Calculated properties

DFT (r2SCAN) run on O_i in low-density a-InGaZnO4 (ρ = 5.24 g/cm³) (remark: a learned potential made the glass; not checked against measurements; it may sooner change its charge at some sites; a lower hop is often missed; the sites that gave a value needn't be typical) finished: standard deviation over sites of the lowest single-hop barrier (charge -2, the spare oxide ion moves on) = 0.39 eV
HSE06 (relaxed in HSE06) run on an O vacancy holding one H in amorphous In2O3 (in cells of 150 atoms) (remark: a learned potential made the glass; not checked against measurements; only 5 of 12 sites gave a value; in r2SCAN it would probably ionise first at some sites) finished: site-to-site spread (SD) of the lowest single-jump barrier, metal-site H to OH, q = +1 = 0.30 eV
HSE06 (relaxed in HSE06) run on interstitial oxygen in amorphous indium gallium oxide (In:Ga = 1:2) (remark: a learned potential made the glass; not checked against measurements; it may sooner change its charge at some sites; a lower hop is often missed) finished: standard deviation over sites of the lowest single-hop barrier (charge -2, the spare oxide ion moves on) = 0.31 eV